Formula	Symmetry	Case	Theory	Remark	Energy of formation [eV]
TaWAl10	P312, no. 149	neutral Ta antisite on the Al site (site 2 of 5), 36-atom cell, from the pure elements	DFT (r2SCAN)	-	-0.4
TaAsO5	Pnma, no. 62	neutral vacancy on the O sublattice (site 1 of 4), 28-atom cell, from the pure elements	DFT (PBE)	doubtful	2.3
zinc-blende GaN	F-43m, no. 216	neutral vacancy on the N sublattice, 32-atom cell, Ga-rich	MACE-MPA-0 (machine-learned potential)	-	2.4
Pb2SeTe	P1, no. 1	neutral Te antisite on the Pb site (site 5 of 6), 24-atom cell, from the pure elements	DFT (PBEsol)	-	1.7
Ba2SrTi3O9	Pmm2, no. 25	neutral vacancy on the Ba sublattice, 30-atom cell, from the pure elements	MACE-MPA-0 (machine-learned potential)	-	8.0
W3Mo5N8	Pm, no. 6	neutral W antisite on the Mo site (site 2 of 5), 32-atom cell, from the pure elements	DFT (r2SCAN)	-	0.6
Ge4SSe3	Pm	neutral Ge vacancy (site 4 of 4), 32-atom cell, from the pure elements	DFT-LDA	doubtful: it includes the strain energy of another functional's geometry	1.8
Lu4AlNbO10	Cc, no. 9	neutral vacancy on the O sublattice (site 4 of 10), 32-atom cell, from the pure elements	DFT (PBEsol)	doubtful: it includes the strain energy of another functional's geometry	6.2
CdZn2S3	P3m1, no. 156	neutral vacancy on the S sublattice (next to 3 Cd and 1 Zn), 24-atom cell, from the pure elements	PET-OMat-S (machine-learned potential)	-	2.1
IrWO5	Amm2, no. 38	neutral Ir antisite on the W site, 28-atom cell, from the pure elements	DFT (r2SCAN)	-	5.6
InGaS2	-	neutral vacancy on the S sublattice (next to 3 Ga) in a sheet, 36-atom cell, from the pure elements	DFT (PBE)	-	3.0
NbW2Mo2C5	P3m1	neutral W vacancy (site 2 of 2), 40-atom cell, from the pure elements	DFT (r2SCAN)	-	5.9
Zn2SeS	P-4m2	neutral Se vacancy, 32-atom cell, from the pure elements	DFT-LDA	-	3.6
ZrTi3Si8	C222, no. 21	neutral Si antisite on the Ti site (site 1 of 2), 24-atom cell, from the pure elements	SevenNet-l3i5 (machine-learned potential)	-	3.2
HfTi3N4	C2/m, no. 12	neutral O in an interstitial position, 32-atom cell, from the pure elements	MACE-MPA-0 (machine-learned potential)	-	0.7
Ti2WMoAl12	I4/mmm, no. 139	neutral Mo antisite on the Ti site, 32-atom cell, from the pure elements	DFT (PBE)	doubtful: it includes the strain energy of another functional's geometry	0.4